Calculated properties

The (Al_Si–Se_Si) defect complex in c-elemental silicon (total magnetic moment 0 μB for q = +1 and 1 μB for q = 0) was studied in r²SCAN (remark: from an extrapolated curve; such barriers missed their lab check, and real ones can be far lower), where its classical electron capture barrier at charge +1 from the configuration coordinate diagram equals 0.17 eV. The (Ga_In–V_In) defect complex in bixbyite indium sesquioxide (space group Ia-3, No. 206) (6-fold O-coordinated In site (mean distance 2.18 Å) and 6-fold O-coordinated In site (mean distance 2.19 Å), total magnetic moment 1 μB for q = -2 and 0 μB for q = -3, metastable configuration for q = -2) was studied in HSE (remark: one charge is never the lowest (negative U); the carrier changes its orbital on the way; such barriers missed their lab check, and real ones can be far lower), where its classical electron capture barrier at charge -2 from the configuration coordinate diagram equals 0.02 eV and its ΔE_b for e⁻ capture (Marcus), initial charge state -2 equals 0.00 eV. As on N's site next to B on Ga's site in wurtzite GaN (space group P63mc) (net spin 1 μB at charge +1 and 0 μB at charge 0) was studied in HSE (remark: from an extrapolated curve; such barriers missed their lab check, and real ones can be far lower), where its classical barrier for hole capture at charge state 0 (configuration-coordinate diagram) equals 0.01 eV. Within DD-r²SCAN, the Cu_Al defect in corundum (aluminium oxide) (total magnetic moment 1 μB for q = +1 and 2 μB for q = 0) (remark: such barriers missed their lab check, and real ones can be far lower) is found to have a classical barrier for hole capture at charge state 0 (configuration-coordinate diagram) of 0.00 eV and an E_b (Marcus), hole capture, q = 0 of 0.02 eV. Ag on Hf's site in HfZrO4 (space group Pc) (net spin 2 μB at charge +1 and 1 μB at charge 0, in a metastable form at charge 0) was studied in HISS (remark: the same atoms are lower as another defect; the host also self-traps holes; such barriers missed their lab check, and real ones can be far lower), where its classical barrier for hole capture at charge state 0 (configuration-coordinate diagram) equals 0.01 eV and its E_b (Marcus), hole capture, q = 0 equals 0.01 eV. The (Lu_Hf–Lu_Hf) defect complex in monoclinic hafnium dioxide (space group P21/c, No. 14) (total magnetic moment 1 μB for q = -1 and 0 μB for q = -2, metastable configuration at q = -1) was studied in DD-r²SCAN (remark: one charge is never the lowest (negative U); the pair isn't bound at some charges; the carrier changes its orbital on the way; the host also self-traps holes; from an extrapolated curve; such barriers missed their lab check, and real ones can be far lower), where its classical barrier for hole capture at charge state -2 (configuration-coordinate diagram) equals 0.00 eV and its E_b (Marcus), hole capture, q = -2 equals 0.00 eV. Within r²SCAN, the Mg_Zr defect in monoclinic zirconium oxide (space group P21/c, No. 14) (total magnetic moment 0 μB for q = 0 and 1 μB for q = -1) (remark: one charge is never the lowest (negative U); one vibration describes it poorly; the host also self-traps holes; such barriers missed their lab check, and real ones can be far lower) is found to have a classical barrier for hole capture at charge state -1 (configuration-coordinate diagram) of 0.60 eV. Within HSE, the Au_Ga defect in beta-gallia (space group C2/m, No. 12) (Ga site surrounded by 6 O atoms averaging 2.00 Å away, m_tot(q = +2) = 0 μB, m_tot(q = +1) = 1 μB) (remark: the host also self-traps holes; such barriers missed their lab check, and real ones can be far lower) is found to have a classical barrier for hole capture at charge state +1 (configuration-coordinate diagram) of 0.00 eV and an E_b (Marcus), hole capture, q = +1 of 0.00 eV. A vacancy of Si next to interstitial F in 4H-SiC (space group P63mc) (on the quasi-cubic site of Si, net spin 1 μB at charge -2 and 0 μB at charge -3) was studied in r²SCAN (remark: such barriers missed their lab check, and real ones can be far lower), where its classical electron capture barrier at charge -2 from the configuration coordinate diagram equals 0.08 eV and its ΔE_b for e⁻ capture (Marcus), initial charge state -2 equals 0.07 eV.